Relaxed structures from a DFT study of the aqueous cleavage of the B-O bond of B(OH)2-OSi(OH)3 (a cluster model of borosilicate glass) by acid hydrolysis with H3O⁺; 6 further explicit waters

They can include metastable forms and fragments. Learned potentials proposed many of the starting structures.

The reactants' complex (1 B, 20 H, 13 O and 1 Si atoms, charge +1, singlet), relaxed in B3LYP-D4 in a continuum of water:
35
pbc="F F F"
O 1.899 -1.165 -0.415
Si 0.463 -1.738 0.157
O 0.14 -3.229 -0.408
O 0.552 -1.854 1.77
O -0.724 -0.702 -0.272
B -1.021 0.476 -0.914
O -0.427 0.884 -2.071
O -1.981 1.308 -0.387
O 1.412 -0.908 -3.059
O -0.686 3.599 0.458
O -2.937 0.421 2.027
O 2.751 1.259 0.531
O 0.252 -3.398 -3.15
O -0.421 0.332 3.042
O 0.912 2.284 1.968
H 1.935 -1.054 -1.399
H 0.161 -3.366 -1.385
H 0.229 -1.086 2.306
H -1.269 2.888 0.099
H -2.363 0.967 0.457
H 2.011 -0.66 -3.78
H 1.642 1.868 1.365
H 1.038 -1.792 -3.287
H -1.373 0.372 2.765
H -1.271 4.2 0.945
H -3.578 1.008 2.46
H -3.366 -0.45 2.004
H 2.472 0.379 0.175
H 0.384 1.528 2.398
H -0.614 -3.461 -3.584
H 0.767 -4.141 -3.505
H 0.227 0.255 -2.456
H -0.416 0.339 4.012
H 2.932 1.807 -0.249
H 0.269 2.831 1.379

The products' complex (1 B, 20 H, 13 O and 1 Si atoms, charge +1, singlet), relaxed in B3LYP-D4 in a continuum of water:
35
pbc="F F F"
O -1.619 1.353 3.504
Si -0.731 0.874 2.218
O -0.107 2.213 1.524
O 0.38 -0.203 2.701
O -1.779 0.101 1.205
B 1.485 0.745 -1.306
O 2.498 -0.168 -1.312
O 1.642 1.943 -0.638
O 0.279 0.477 -1.903
O -1.035 -1.455 -0.709
O 2.337 -1.334 1.232
O 0.743 -3.138 0.001
O 1.991 -2.541 -2.436
O -1.513 2.416 -1.841
O -3.547 1.636 -0.094
H -1.209 1.916 4.178
H 0.498 2.139 0.752
H 1.1 -0.553 2.118
H -4.285 1.173 -0.521
H 2.534 2.062 -0.276
H -0.518 -0.79 -1.268
H 1.366 -2.628 0.581
H -0.38 1.235 -1.864
H -0.362 -2.169 -0.389
H -1.344 -0.916 0.1
H 0.484 -3.936 0.486
H 3.157 -1.523 1.713
H 2.295 -1.008 -1.811
H 1.343 -2.524 -3.157
H 1.518 -2.945 -1.677
H 2.598 -0.872 0.405
H -1.132 3.238 -1.496
H -2.245 2.193 -1.221
H -2.483 0.652 0.765
H -3.958 2.339 0.436

An intermediate (1 B, 20 H, 13 O and 1 Si atoms, charge +1, singlet), relaxed in B3LYP-D4 in a continuum of water:
35
pbc="F F F"
O -2.257 -1.086 -1.678
Si -1.856 -0.145 -0.386
O -2.679 -0.708 0.905
O -2.229 1.439 -0.671
O -0.267 -0.135 -0.237
B 0.862 -0.901 0.198
O 0.474 -1.931 1.138
O 1.516 -1.598 -1.02
O -0.921 -0.563 3.006
O 2.31 0.132 -2.781
O -0.672 3.116 0.898
O 2.209 2.198 -1.007
O 1.859 0.056 0.715
O 0.572 1.486 2.422
O -0.319 -3.046 -2.175
H -3.181 -1.346 -1.814
H -2.238 -0.625 1.783
H -3.161 1.7 -0.714
H 0.855 -2.213 -1.486
H -1.081 -2.425 -2.115
H -1.014 -0.907 3.908
H 2.1 1.501 -0.319
H -0.361 -1.211 2.5
H 2.244 0.983 -2.276
H 1.666 0.208 -3.503
H -1.229 3.761 1.362
H -1.283 2.602 0.319
H 1.22 -2.481 1.417
H 2.664 -0.366 1.05
H 1.172 0.965 1.772
H 1.835 -0.932 -1.726
H -0.071 0.781 2.767
H 0.037 2.157 1.845
H 1.387 2.71 -0.971
H -0.164 -3.172 -3.124

An intermediate (1 B, 20 H, 13 O and 1 Si atoms, charge +1, singlet), relaxed in B3LYP-D4 in a continuum of water:
35
pbc="F F F"
O 2.615 1.166 0.838
Si 1.02 1.295 1.136
O 0.572 0.795 2.612
O 0.65 2.837 0.869
O 0.268 0.268 0.013
B -1.215 -0.218 -0.022
O -1.652 -0.084 -1.456
O -1.172 -1.593 0.365
O -0.339 -1.664 -2.997
O -1.885 3.285 0.161
O 0.544 -1.9 2.441
O -2.029 0.663 0.753
O 1.8 -1.185 -1.313
O 2.73 -2.412 0.832
O -1.646 2.306 -2.38
H 3.082 0.357 1.096
H 0.552 -0.19 2.739
H -0.282 3.113 0.657
H -2.489 3.923 0.569
H -2.055 -1.988 0.407
H 0.5 -1.699 -2.483
H -1.628 0.868 -1.848
H -0.684 -2.57 -2.999
H 2.909 -3.364 0.785
H -2.161 2.384 0.463
H -0.172 -1.934 1.756
H 0.272 -2.496 3.156
H -2.055 0.419 1.689
H -0.787 2.552 -2.758
H 2.527 -0.697 -1.731
H 2.211 -1.733 -0.577
H -1.173 -0.724 -2.098
H 1.984 -2.315 1.473
H 0.922 -0.31 -0.593
H -1.737 2.844 -1.557
